DFT results

## Zn$_2$Hg$_2$CdSe$_5$ [Imm2], (010) facet, 8.3 Å slab
SCAN+rVV10 results
computed bandgap energy: 1.07 eV

## Mo$_6$Nb$_2$CN$_7$ [P3m1], phosphorus at the nitrogen position ($\mathrm{P_{N}}$) (site 6 of 7), 14.3% P doping
r²SCAN results
a-axis lattice constant: 2.914 Å
unit cell dimension c: 23.44 Å
average distance from the dopant site to its 6 nearest neighbors: 2.468 Å
relative variation of the volume per atom: 5.132 %

## RuTi$_3$ [Immm], (010) facet, 4.4 Å slab
HSEsol results
DOS near E$_F$ (about ±0.2 eV): 1.049 states/eV per atom

## MoSc$_2$Si$_2$ [P4/mbm], (100) facet, 10.0 Å slab
LDA results
work function Φ: 3.93 eV

## Sn$_3$Pt$_2$ [P6$_3$/mmc], gallium at the tin position ($\mathrm{Ga_{Sn}}$) (10-fold site), 16.7% Ga doping
PBEsol results
DOS near E$_F$ (about ±0.4 eV): 0.311 states/eV per atom

## Ga$_2$Sc$_6$N [Fm$\bar{3}$m], (111) facet, 15.0 Å slab
HSEsol results
work function Φ: 3.89 eV

## HfY$_5$P$_6$ [C2/m], (010) facet, 11.7 Å slab
PBEsol results
work function Φ: 3.43 eV

## NbTa$_2$P$_3$ [R32], (10$\bar{1}$0) facet, 8.2 Å slab
HSE06 results
work function Φ: 4.10 eV

## MgLiKO$_2$ [C2/m], neutral lithium antisite on the potassium site ($\mathrm{Li_{K}}$), simulation box of 30 atoms
HSE06 results
computed largest eigenvalue gap in the neighborhood of the Fermi level: 4.849 eV
computed highest occupied to lowest unoccupied eigenvalue gap: 4.849 eV

## Sn$_4$Pt$_3$RhCa$_2$ [P$\bar{4}$m2], neutral rhodium antisite on the platinum site ($\mathrm{Rh_{Pt}}$) (4-fold site), simulation box of 30 atoms
r²SCAN results
average outward displacement of the defect's nearest neighbors: -0.043 Å
maximum atomic displacement in the host lattice: 0.044 Å

## NbTa$_5$Hf$_2$C$_8$ [R3m]
r²SCAN results
a-axis lattice constant: 3.188 Å
unit cell dimension c: 62.34 Å

## RbAgAu2Se2 [C2/m]
r²SCAN results
bulk elastic modulus: 14 GPa